DFT results

| formula | symmetry | case | method | remark | emission width at 300 K (electron capture at charge -2) [eV] |
|---|---|---|---|---|---|
| KDyS2 | #166 | v_Dy | r2SCAN+rVV10 with HSE06 band edges | further charges may be stable | 0.42 |